DFT results

crystal; symmetry; functional; result
inverse Heusler Fe₂CoGa; -; DFT (r2SCAN); "occupation n_4p per Ga atom 2.8; occupied Ga 4p band center relative to the Fermi level -3.96 eV"
ScSn; I4₁/amd; DFT (r2SCAN); "shear modulus 52.1 GPa; Young's modulus 128 GPa; ν 0.23; D_calc 6.00 g/cm^3; modulus of hydrostatic compression 76.8 GPa; universal anisotropy index A^U 0.79"